C15 ZrZn2 in Fd-3m, no. 227 | r²SCAN | DOS near EF (about ±0.2 eV) 1.185 states/eV per atom
Mn-Pt-Co-Ni compound MnPtCo2Ni4 in Pmm2, no. 25, on the lattice of MnFeCo2Ni4 | AM05 | DOS near EF (about ±0.2 eV) 1.561 states/eV per atom | spin polarisation near the Fermi level 1.73 % | highest spin magnetic moment among all atomic sites 1.991 μB
Sc6CdB2Sb in P4/mmm, no. 123, +2.4% uniaxial strain along [001] | PBE | DOS near EF (about ±0.2 eV) 0.676 states/eV per atom
ZrMoS4 (zirconium molybdenum sulfide) in P-6m2, no. 187, +1.6% uniaxial strain along [0001] | PW91 (remark: doubtful) | DOS near EF (about ±0.2 eV) 0.153 states/eV per atom
Mo-Ni-Al compound Mo3Ni2Al4 in C222, no. 21 | PBEsol | DOS near EF (about ±0.2 eV) 0.816 states/eV per atom
hcp Rh | PBE | DOS near EF (about ±0.2 eV) 1.744 states/eV per atom
InBNAs in P3m1, no. 156 | r²SCAN (remark: doubtful) | DOS near EF (about ±0.2 eV) 0.296 states/eV per atom | Fermi-surface average of vF 8.286 10⁵ m/s
Na-Cd compound Na3Cd in Fm-3m, no. 225 | LDA+SOC | DOS near EF (about ±0.2 eV) 0.435 states/eV per atom | Fermi-surface average of vF 8.281 10⁵ m/s